Simulation summary

beta-silicon carbide, point defect Be_{Si}, 3C polytype, charge 0, spin 1, about C2v symmetry, nucleus: Si with 4 C at 1.87 to 1.90 Å, 1.87 Å from the atom with the most spin, mean of 2 alike by r2SCAN on HSE06 geometries (remark: the isotropic part lacks core polarization) -> ²⁹Si Fermi contact term 10.2 MHz, axial spin-dipolar term b of the ²⁹Si A-tensor (A∥ = a_iso + 2b) -0.76 MHz